{"compound": "beta-Ga2O3", "space_group": "C2/m", "system": "Al on Ga's site next to Ca on Ga's site, charge +1, spin 1, on the Ga site with 6 O at a mean 2.00 Å and the Ga site with 6 O at a mean 2.00 Å, about C1 symmetry, nucleus: Ga with 4 O at 1.80 to 1.90 Å, 1.9 Å from the atom with the most spin", "method": "PBEsol on HSE06 geometries", "remark": "the isotropic part lacks core polarization", "isotropic ⁶⁹Ga hyperfine coupling a [MHz]": -29.6, "axial ⁶⁹Ga hyperfine coupling b (A∥ = a + 2b) [MHz]": 0.82}
{"compound": "rhombohedral perovskite AlLaO3", "system": "lithium interstitial migration, path: the lowest for long-range travel, charge +1", "method": "DFT-r2SCAN", "remark": "rough, as the host's stress is far from linear; depends on the cell's size; it may have changed its form; not checked against measurements", "migration barrier at +1% strain under uniaxial stress along [100] in the most favourable orientation [eV]": 0.536}
{"compound": "pre-reaction complex of the gas-phase protolysis Nb(NH2)3Cl2 + NH3 → Nb(NH2)4Cl + HCl", "system": "in the singlet electronic state", "method": "ωB97X-D3(BJ)", "H-Cl distance (bond that the reaction forms) [Å]": 2.64, "H-Cl Mayer bond order (bond that the reaction forms)": 0.00}
{"compound": "reaction Ru(C2H5)Cp(CO)2* → Ru(C2H5)(CO)2* + (Cp)* on Ru(10-15) precovered with 11.8 H per nm²", "system": "1.69 nm² surface supercell", "method": "RPBE//rev-vdW-DF2", "remark": "the barrier may be too high, as the path starts above the reactants' lowest state; DFT didn't follow the whole path; it binds differently on the clean surface; the clean surface's value is doubtful", "energy of the transition state less that on the clean surface, both relative to the gas [eV]": 2.32}
{"compound": "decomposition of TaCl* to Ta* and Cl* on the (10-12) surface of TaSi2, Si-terminated and precovered with 15.7 Si per nm²", "system": "1.53 nm² surface supercell", "method": "harmonic transition-state theory on rev-vdW-DF2", "remark": "this method missed its lab check on clean surfaces' barriers; the surface itself rearranges; the layer rearranges into a lower form than its reference; an adsorbed state may be short-lived; the layer has a lower arrangement that the search missed; the layer rearranges into a higher form than its reference, and a lower one may exist; the layer is metastable; only an estimate, as no saddle converged", "log10 of the backward rate constant in s⁻¹ (300 °C, per site at unit coverages)": 11.6}
{"compound": "β-phase Ga2O3(-201) with an amorphous SiO2 overlayer", "system": "Si atom (bonded to 4 O at 1.60 to 1.74 Å; 2.9 Å from the defect's centre; 0.3 Å into the amorphous SiO2 from the interface) at an O vacancy (charge 0; 1.3 Å into the amorphous SiO2 from the interface) in a stack", "method": "PBEsol ΔSCF on HSE06 geometries", "remark": "atoms' shifts narrowly missed their lab check; one small model of the interface; the frozen core made Si's shifts 12% too large in test molecules", "core-level Si 2p binding-energy shift (relative to the mean line inside the amorphous SiO2 without the defect) [eV]": 0.27, "initial-state part of the Si 2p shift (relative to the mean line inside the amorphous SiO2 without the defect) [eV]": 0.73, "final-state (screening) part of the Si 2p shift (relative to the mean line inside the amorphous SiO2 without the defect) [eV]": -0.46}
{"compound": "gas-phase dissociation Ti(CH2Ph)Cl3 → Ti(CH2Ph)Cl2 + Cl", "method": "ωB97M-V//ωB97X-D3(BJ)", "remark": "not checked against measurements", "bond dissociation energy at 0 K [eV]": 3.71}
{"compound": "beta-N4Si3", "space_group": "P63/m, No. 176", "system": "carbon dopant on a silicon site next to a hafnium dopant on a silicon site, charge +1, spin 1/2, about C1 symmetry, nucleus: N with 2 Si at 1.70 to 1.71 Å and 1 Hf at 1.99 Å, 2.67 Å from the atom with the most spin", "method": "PBEsol on HSE06 geometries", "remark": "the sign means little, as η is near 1", "quadrupole coupling eQVzz/h of ¹⁴N [MHz]": 0.89}
{"compound": "bixbyite In2O3", "space_group": "Ia-3, No. 206", "system": "gold dopant on an indium site, In site in a shell of 6 O, mean radius 2.18 Å, charge states +2 and +1 with net moments of 0 μB and 1 μB respectively", "method": "DD-r2SCAN", "remark": "one charge is never the lowest (negative U); such values missed their lab check", "vertical emission energy if radiative (electron capture at charge +2) [eV]": 0.37, "vertical photoionization energy (electron release from charge +1) [eV]": 3.09}
{"compound": "clean (100) surface of TiN", "system": "surface Ti atom (bonded to 5 N, and to N of the adsorbate; 0.1 Å below the adsorbate-free surface's top heavy atom; one of 2 alike) beside the adsorbed product of the step Zr(NEtMe)4 → Zr(NEtMe)3* + NEtMe*, areal coverage of 0.86 per square nanometer", "method": "r2SCAN on r2SCAN+rVV10 geometries", "remark": "the product may have lower forms", "Bader charge of Ti (ground state) [e]": 1.79, "Bader charge of Ti (with the core hole, counting its charge) [e]": 1.42, "range of the initial-state Ti 2p3/2 shifts over the like atoms (highest less lowest) [eV]": 0.12}
{"compound": "amorphous InGaZnO4 with 6.9 OH per nm²", "system": "band of the O-H stretch of hydrogen-bonded OH bonded to two Zn (one mode per cell) at the reacting site before the step O-H* + O-WF5* → (O)2WF4* + HF (earlier: WF6 binds at O-H and loses F as HF), 1.2 nm² cell", "method": "DFT-PBEsol", "remark": "such values missed their lab check in r2SCAN+rVV10; one small patch, and a learned potential made the glass", "harmonic wavenumber [cm-1]": 3525}
{"compound": "solid Pt(C9H5F5NO)2 (C9H5F5NO has SMILES [O-]C(=Cc1ccccn1)C(F)(F)C(F)(F)F)", "system": "molecular solid in P21/c, primitive cell of 2 formula units, assumed to pack like the corresponding palladium compound", "method": "rev-vdW-DF2", "remark": "this method missed its lab check on differences between like compounds; probably too high, as the crystal has no thermal expansion or disorder", "sublimation entropy at 298 K and 1 bar [J/(mol K)]": 273}
{"compound": "rutile (O2Ti)", "system": "nitrogen interstitial", "method": "DD-RSH-CAM", "remark": "this charge state isn't settled", "distance from the N atom to its nearest neighbour, O (charge +5) [Å]": 1.36}
{"compound": "splitting of surface-bound CH3OH into surface-bound CH3O and H on the rhodium (211) surface already carrying 1.7 ethylcyclopentadienyl ligands per square nanometer", "system": "1.78 nm² surface supercell", "method": "harmonic transition-state theory on optB88-vdW//rev-vdW-DF2", "remark": "the same calculation in rev-vdW-DF2 missed its lab check on clean surfaces' barriers; any barrier to entering the layer is left out", "log10 of the reaction probability per collision from the gas (300 °C, if the layer doesn't block it)": -0.5}
{"compound": "monoclinic O2Zr", "space_group": "P21/c, No. 14", "system": "lead dopant on a zirconium site, net magnetization 1 μB (q = -1), 0 μB (q = -2)", "method": "HISS", "remark": "one charge is never the lowest (negative U); the host also self-traps holes; such barriers missed their lab check, and real ones can be far lower", "classical capture barrier from the configuration-coordinate curves (hole capture at charge -2) [eV]": 1.58, "Marcus capture barrier (hole capture at charge -2) [eV]": 1.20}
{"compound": "polar orthorhombic (Pca21) Hf0.5Zr0.5O2 with Al on 6.25% of the cation sites and H on 3.12% of the anion sites", "system": "zero stress, single Hf15Zr15Al2O62H2 SQS, lowest-energy unconstrained switching path found, 32 f.u. reversed", "method": "r2SCAN+rVV10", "volume per cation site (at the transition state) [Å³]": 33.24, "calculated band gap (at the transition state) [eV]": 4.4}
{"compound": "GaN(10-10), with one NH2 on each top Ga and one H on each top N", "system": "surface N atom (bonded to 2 H and Ga, and to Hf of the adsorbate; donating an H bond to N; 0.1 Å above the adsorbate-free surface's top heavy atom) beside the adsorbed product of the step N-H* + Hf(NMe2)4 → N-Hf(NMe2)3* + HNMe2, coverage 1.01 per nm²", "method": "r2SCAN on r2SCAN+rVV10 geometries", "remark": "the product may have lower forms", "Bader charge of N (ground state) [e]": -1.40, "Bader charge of N (with the core hole, counting its charge) [e]": -1.35}
{"compound": "SiO2(101) (α-cristobalite) with a surface Cl density of 4.9 nm⁻²", "system": "recoil ejection of SiCl from the surface, SiCl recoiling as a unit along the outward normal, bound to the surface by 3 Si–O bonds, its Si initially 1.88 Å below the uppermost atom, 1.63 nm² supercell at 0 K", "method": "r2SCAN+rVV10 on r2SCAN geometries", "remark": "not checked against measurements", "frozen-atom removal energy (to take neutral SiCl far away with every atom frozen) [eV]": 16.02}
{"compound": "AlOs", "space_group": "Pm-3m, No. 221", "system": "vacancy-assisted hafnium migration, starting from Hf_Os + V_Os, lowest-energy pair with Hf moved to the Al site", "method": "RPBE on r2SCAN geometries", "remark": "not checked against measurements; the host rearranges differently round the pair and the lone vacancy", "solute-vacancy binding energy (positive if they attract) [eV]": 0.52}
{"compound": "In-Ga-O in the amorphous phase (In:Ga at. ratio 1:1)", "system": "Ga atom (with a share of the trapped electrons; neighbours O at 1.88, 1.93, 2.01 and 2.31 Å; nearest metal Ga at 2.45 Å; 2.81 Å from the defect) at an O vacancy holding one H (charge -1; as H on metal; the missing O was bonded to 2 In and 2 Ga; nearest metals Ga at 2.3 Å, In at 2.3 Å, Ga at 2.5 Å, In at 2.7 Å and Ga at 2.8 Å)", "method": "DFT-r2SCAN", "remark": "a learned potential made the glass; it may ionize in a larger cell; metals trap two of the electrons, and in HSE06 such forms are almost never as stable as charge +1", "gain of s electrons in the atom's sphere (relative to the same atom without the defect)": 0.07}
{"compound": "gas-phase dissociation PdMe2(PMe3)⁻ → PdMe(PMe3)⁻ + CH3", "method": "ωB97M-V//ωB97X-D3(BJ)", "remark": "not checked against measurements", "dissociation energy at 0 K [eV]": 0.94}
{"compound": "amorphous In-Ga-Zn-O (In:Ga:Zn = 1:3:6)", "system": "O atom (neighbours Zn at 1.92 Å (which has 4 O), Zn at 1.97 Å (4 O), Ga at 2.03 Å (5 O), In at 2.23 Å (6 O)), melt-quench model no. 5, without defects, 1 eV smearing, energy calibration from the experimental ZnO peak position", "method": "r2SCAN with a full core hole", "remark": "not checked against measurements; a learned potential made the glass", "peak cross-section of the O K-edge absorption (1st of 2 peaks) [Mb]": 1.16, "peak cross-section of the O K-edge absorption (2nd of 2 peaks) [Mb]": 0.71}
{"compound": "InP", "system": "sodium interstitial, q = +1", "method": "HSE06 (partly with r2SCAN force constants) + T-matrix", "remark": "not checked against measurements; the defect's scattering is probably a little low; a charged defect's resonance can depend on the cell's size", "lowest resonant phonon-scattering frequency (sharp or broad, from the scattering phase shifts) [THz]": 2.5}
{"compound": "In-Zn-O in the amorphous phase (In:Zn at. ratio 2:1)", "system": "O atom (bonded to 4 Zn; to 1 In and 3 Zn without the defect; 2.70 Å from the defect) at interstitial H (charge -1; as a hydroxyl; nearest metals Zn at 2.4 Å, Zn at 2.6 Å, In at 2.7 Å, In at 2.8 Å and In at 2.8 Å)", "method": "LAK on r2SCAN geometries", "remark": "such values missed their lab check; a learned potential made the glass; it may ionize in a larger cell; metals trap two of the electrons, and in HSE06 such forms are almost never as stable as charge +1", "quadrupole coupling C_Q of ¹⁷O [MHz]": -2.26}
{"compound": "N_Si point defect near the Si4O5N2/Si(001) interface", "system": "7.3 Å from interface 1 on the Si side", "method": "DFT-r2SCAN", "remark": "one site in one model; one charge is only metastable; the same calculation in HSE06 missed its lab check", "transition level above valence band of Si (+1/0) [eV]": -0.08}
{"compound": "SiH3SiH2 adsorbed on Ru/Si-terminated CsCl-type RuSi(110) precovered with 14.4 F per nm²", "system": "0.97 nm² cell", "method": "RPBE//rev-vdW-DF2", "remark": "the same calculation in rev-vdW-DF2 missed its lab check on clean surfaces; the surface itself rearranges; the layer rearranges into a lower form than its reference; an adsorbed state may be short-lived; a bond is so stretched that an adsorbate may be little more than its pieces; the search may have missed a lower arrangement of the layer; may include a further rebuilding of the surface; the layer is metastable; the clean surface was searched harder than the layer", "change in adsorption energy from the clean surface (positive if weaker) [eV]": 3.02}
{"compound": "rhombohedral BaO3Ti", "system": "platinum dopant on a barium site", "method": "DD-RSH-CAM", "remark": "spin-orbit coupling matters here, and is left out; less sure for a partly filled d or f shell", "transition level above valence band (+2/+1) [eV]": 1.82, "transition level below conduction band (+2/+1) [eV]": 3.37, "transition level above valence band (+1/0) [eV]": 2.18, "transition level below conduction band (+1/0) [eV]": 3.01}
{"compound": "MgZnO2 (Pmc21) with Sn on 6.25% of the Mg sites (1.3×10²¹ cm⁻³)", "system": "ordered alloy, periodic array of neutral dopants, at the undoped r2SCAN lattice, no spin-orbit coupling", "method": "TASK on r2SCAN geometries", "remark": "not checked against measurements", "calculated mean energy of the second-lowest impurity band in the gap (above the valence band edge) [eV]": 1.62, "calculated bottom of the second-lowest impurity band in the gap (above the valence band edge) [eV]": 1.50, "calculated top of the second-lowest impurity band in the gap (above the valence band edge) [eV]": 1.65, "filling of the second-lowest impurity band in the gap [%]": 100, "share on Sn of the second-lowest impurity band in the gap [%]": 29, "share on Sn's neighbors of the second-lowest impurity band in the gap [%]": 56}
{"compound": "AsGa", "system": "gallium antisite on the arsenic site next to a zinc dopant on a gallium site, charge 0, spin 1/2, about Cs symmetry, nucleus: Ga with 1 Ga at 2.40 Å and 3 As at 2.44 to 2.49 Å, 2.4 Å from the atom with the most spin", "method": "PBEsol on HSE06 geometries", "remark": "probably depends on the cell's size; rough, as it's sensitive to the k-mesh; the isotropic part lacks core polarization", "isotropic ⁶⁹Ga hyperfine coupling a [MHz]": -41.4, "axial ⁶⁹Ga hyperfine coupling b (A∥ = a + 2b) [MHz]": -0.65}
{"compound": "AlSb (F-43m) at 6.25% Cd occupancy of the Al site (1.1×10²¹ Cd atoms per cm³)", "system": "periodically arranged neutral impurities, cell dimensions from r2SCAN+rVV10 for the undoped crystal, no spin-orbit interaction", "method": "TASK on r2SCAN geometries", "remark": "not checked against measurements", "energy of the conduction valley at L relative to the band edge (undoped host) [eV]": 0.373, "change on doping in the energy of the conduction valley at L relative to the band edge [eV]": 0.014, "energy of the conduction valley at Γ relative to the band edge (undoped host) [eV]": 0.956, "change on doping in the energy of the conduction valley at Γ relative to the band edge [eV]": -0.022}
{"compound": "CHCOH adsorbed on Ir(100)", "method": "RPBE//rev-vdW-DF2", "remark": "the same calculation in rev-vdW-DF2 missed its lab check on binding energies", "harmonic free energy of adsorption at 10 Pa (200 °C) [eV]": -2.09, "harmonic free energy of adsorption at 10 Pa (300 °C) [eV]": -1.81, "harmonic free energy of adsorption at 10 Pa (400 °C) [eV]": -1.53}
{"compound": "amorphous HfO2 on single-layer WS2", "system": "O atom (bonded to 3 Hf at 2.02 to 2.07 Å; 5.0 Å from the defect's centre; 4.8 Å into the amorphous HfO2 from the other interface) at an O vacancy (charge 0; 4.2 Å into the amorphous HfO2 from the interface) in a stack", "method": "PBEsol ΔSCF on HSE06+D3(BJ) geometries", "remark": "atoms' shifts narrowly missed their lab check; one small model of the interface", "core-level O 1s binding-energy shift (relative to the same atom without the defect) [eV]": 0.02, "initial-state part of the O 1s shift (relative to the same atom without the defect) [eV]": 0.02, "final-state (screening) part of the O 1s shift (relative to the same atom without the defect) [eV]": 0.00}